formula, space group, system, theory, result
AgAuCl₄, "C2/c, monoclinic", -2% (001) biaxial strain, r2SCAN+D3(BJ), maximum first-shell Au–neighbour separation r_max 2.309 angstrom; ε⊥ (normal to the (001) plane) 2.402 %
RbKAuAs, "Ama2, orthorhombic", under an applied pressure of 1.5 GPa, DFT-r2SCAN, maximum first-shell Au–neighbour separation r_max 2.499 angstrom; relative volume change -5.979 %
Cs2AuAs, Cmcm, -, DFT-r2SCAN, maximum first-shell Au–neighbour separation r_max 2.502 angstrom
AuC2N3, Cmcm, +2.4% biaxial strain in the (001) plane, HSE06+D3, maximum first-shell Au–neighbour separation r_max 1.952 angstrom; ε⊥ (normal to the (001) plane) -0.427 %
AuAsTe4, C2/m, +1.5% uniaxial strain along [100], DFT-PBEsol, maximum first-shell Au–neighbour separation r_max 2.844 angstrom; average Poisson strain -0.582 %
Cs4AuHCl2, P2/m, +0.5% uniaxial strain along [010], DFT-HSE06, maximum first-shell Au–neighbour separation r_max 3.594 angstrom; average Poisson strain -0.159 %
PtAu₂, "C2/m, monoclinic", +2.4% [100] uniaxial strain, DFT-r2SCAN, maximum first-shell Au–neighbour separation r_max 2.938 angstrom; average Poisson strain -1.038 %
PtAu₅, "Cmmm, orthorhombic", -, DFT-r2SCAN, maximum first-shell Au–neighbour separation r_max 2.936 angstrom